When a surface O atom (bonded to Ta, and to Hf of the adsorbate; level with the adsorbate-free surface's top heavy atom) beside the adsorbed product of the step O-H* + O-Hf(NEtMe)3* → (O)2Hf(NEtMe)2* + HNEtMe (earlier: Hf(NEtMe)4 binds at O-H and loses NEtMe as HNEtMe) on amorphous Ta2O5 surface with OH at an areal density of 4.7 nm⁻² (coverage 0.79 per nm²) is calculated with r2SCAN ΔSCF on r2SCAN+rVV10 geometries (remark: its lab check passed, but had no case like this; one small patch, and a learned potential made the glass; the surface is metastable, as it has a lower form; the product may have lower forms), the core-level O 1s binding energy (from the vacuum level of the adsorbate-free surface, calibrated to one measured line) is 534.70 eV, the core-level O 1s binding-energy shift (relative to the substrate's own line) is -0.54 eV, the initial-state part of the O 1s shift (relative to the substrate's own line) is -0.60 eV and the final-state (screening) part of the O 1s shift (relative to the substrate's own line) is 0.06 eV. When heavily beryllium-doped AlSb (F-43m, 1.1×10²¹ dopant atoms/cm³ on 6.25% of the aluminum sites) (periodic array of neutral dopants, at the undoped r2SCAN+rVV10 lattice, no spin-orbit coupling) is calculated with LAK on r2SCAN geometries (remark: not checked against measurements), the energy of the conduction valley at L relative to the band edge (undoped host) is 0.216 eV, the change on doping in the energy of the conduction valley at L relative to the band edge is -0.008 eV, the energy of the conduction valley at Γ relative to the band edge (undoped host) is 0.706 eV and the change on doping in the energy of the conduction valley at Γ relative to the band edge is -0.027 eV. We ran GGA-PBEsol on diffusion of the pair of substitutional O and a vacancy on N sites along the Σ7 (21-30) twin boundary in WC-type TaN (remark: not checked against measurements) and found that its segregation energy from the same defect in bulk TaN (negative if bound) is -4.18 eV. We ran PBEsol ΔSCF on r2SCAN+rVV10 geometries on a B atom (bonded to 3 H, and to O of the surface) of intact adsorbed BH3 on OH-terminated m-HfO2(-111) (terminal OH: 2.3 nm⁻², bridging OH: 2.3 nm⁻²) (coverage 0.76 per nm²) (remark: not checked against measurements) and found that its core-level B 1s binding-energy shift (relative to B bonded to 3 H in gaseous BH3) is -3.42 eV. We ran harmonic transition-state theory on RPBE//rev-vdW-DF2 on the reaction Ru(cymene)(chd)* → Ru(cymene)* + chd* on Ru(10-15) precovered with 5.9 NH per nm² (1.69 nm² cell, chd: 1,3-cyclohexadiene, cymene: p-cymene) (remark: the layer rearranges into a higher form than its reference, and a lower one may exist; the search may have missed a lower arrangement of the layer; may be too fast, as any rise to the separated fragments isn't counted) and found that its log10 of the reaction probability per collision from the gas (300 °C, if the layer doesn't block it) is -22.4. We ran LAK on r2SCAN geometries on an In atom (bonded to 6 O; to 5 O without the defect; 3.72 Å from the defect) at an O vacancy with one H 4.4 Å away (charge +1; as H on metal; the missing O was bonded to 1 In and 2 Ga; the metals nearest to the vacant site are Ga at 2.1 Å, Ga at 2.5 Å, In at 2.7 Å, In at 3.1 Å and Ga at 3.2 Å) in amorphous In-Ga oxide (In:Ga = 2:1) (remark: such values missed their lab check, which had only other elements; a learned potential made the glass) and found that its quadrupole coupling C_Q of ¹¹⁵In is -190 MHz. When gallium replacing magnesium (GaMg) in Mg3CdTe4 (#215) (an ordered alloy) is calculated with DD-RSH-CAM (remark: a charge may not be stable; this method missed its lab check on levels), the emission width at 300 K (hole capture at charge 0) is 0.39 eV. We ran LAK with a full core hole on r2SCAN geometries on the O atom (of those within 4 Å) whose 1s level changes most at an O vacancy (charge 0) in amorphous ternary oxide containing gallium and zinc in a mole ratio of 1 to 2 (remark: such values missed their lab check; a learned potential made the glass; some sites include a lasting rearrangement of the glass) and found that its centroid of the O K-edge absorption (over 528 to 548 eV, with 1 eV broadening, calibrated to ZnO's measured peak, mean over the 6 sites where it's bonded to 2 Ga and 1 Zn) is 538.63 eV, its centroid of the O K-edge absorption (over 528 to 548 eV, with 1 eV broadening, calibrated to ZnO's measured peak, mean over the 5 sites where it's bonded to 1 Ga and 2 Zn) is 538.56 eV, its centroid of the O K-edge absorption (over 528 to 548 eV, with 1 eV broadening, calibrated to ZnO's measured peak, mean over the 5 sites where it's bonded to 1 Ga and 3 Zn) is 538.66 eV, its centroid of the O K-edge absorption (over 528 to 548 eV, with 1 eV broadening, calibrated to ZnO's measured peak, mean over the 8 sites where it's bonded to 4 Zn) is 538.60 eV, its shift of the onset of the O K-edge absorption (relative to the same atom without the defect, mean over 28 sites) is -0.30 eV and its shift of the onset of the O K-edge absorption (relative to the same atom without the defect, lowest of 28 sites) is -1.06 eV.